{"compound": "Hf2ZrNi", "space_group": "P4/mmm", "system": "(110) surface, 4.5 Å film", "method": "PBEsol", "electronic density of states near the Fermi level (within about 0.2 eV) [states/eV per atom]": 1.088}
{"compound": "FeSi", "space_group": "Pm-3m", "system": "Os substituting for Fe, 6.25% Os", "method": "r2SCAN", "electronic density of states near the Fermi level (within about 0.4 eV) [states/eV per atom]": 0.392}
{"compound": "KNaAsH", "space_group": "No. 156", "method": "BLYP", "mean atomic volume [Å3/atom]": 26.7}
{"compound": "SrMg2Zn2 (100) surface", "space_group": "No. 139", "system": "11.0 Å film", "method": "PBEsol", "electronic density of states near the Fermi level (within about 0.2 eV) [states/eV per atom]": 0.583}
{"compound": "LaNi4In6 (001) surface", "space_group": "No. 121", "system": "14.2 Å film", "method": "BEEF-vdW", "electronic density of states near the Fermi level (within about 0.2 eV) [states/eV per atom]": 0.746}
{"compound": "CrAsTe", "space_group": "P213", "system": "(001) surface, 6.3 Å film", "method": "HISS", "remark": "doubtful: the k-points may have missed a band edge, or a crossing of bands", "electron affinity (EA) [eV]": 4.64}
{"compound": "ruthenium(VI) oxide", "space_group": "No. 182", "method": "PBEsol+DMFT", "maximum PM-phase persistent d-shell moment [μ_B]": 0.154, "largest instantaneous d-electron local moment [μ_B]": 1.680, "m*/m_band": 1.118}
{"compound": "V12GeAs3", "space_group": "Fm-3", "method": "PET-OMat-S (machine-learned potential)", "transverse acoustic velocity vT in polycrystalline form [km/s]": 3.373, "elastic Debye temperature θD [K]": 472.8}
{"compound": "BaHfAsPO8", "space_group": "No. 8", "method": "mBEEF", "remark": "doubtful", "me* [m_0]": 1.65}
{"compound": "RbFeS2O8", "space_group": "P-3", "system": "neutral S interstitial, 36-atom cell", "method": "PBEsol+U", "remark": "not the ground state", "total spin magnetic moment of the cell [μ_B]": 15, "largest on-site spin moment [μ_B]": 4.277}
{"compound": "Sc2HfGa", "space_group": "No. 123", "method": "PET-MAD-S 1.6 (machine-learned potential)", "lowest optical-branch frequency at the BZ center (negative for an imaginary mode) [cm-1]": 113.0}
{"compound": "plumbous oxide", "space_group": "No. 62", "system": "ultrathin sheet, 1 layer", "method": "BEEF-vdW", "ionization energy [eV]": 4.95}
{"compound": "CaZn3Al", "space_group": "No. 107", "method": "PBEsol", "remark": "without LO-TO splitting", "highest optical phonon frequency at Γ [cm-1]": 307}
{"compound": "Cd3Zn5S6Te2", "space_group": "P3m1", "system": "P substituting for S (site 2 of 6), 1 in 18", "method": "Hartree-Fock", "remark": "doubtful: the run may have ended in a false, metastable or unconverged electronic or spin state", "total spin magnetic moment of the cell [μ_B]": 0.000, "largest on-site spin moment [μ_B]": 0.252}
{"compound": "NbAg3", "space_group": "Fm-3m", "method": "WC", "electronic density of states near the Fermi level (within about 0.4 eV) [states/eV per atom]": 0.516, "enthalpy of mixing ΔH_mix with respect to pure Im-3m niobium and Im-3m silver [meV/atom]": 289.2}
{"compound": "Mo12IrNiAl2", "space_group": "Pmm2", "system": "neutral N interstitial, 32-atom cell, from the pure elements", "method": "HSE06", "remark": "doubtful: it includes the strain energy of another functional's geometry", "ΔEf [eV]": 0.53}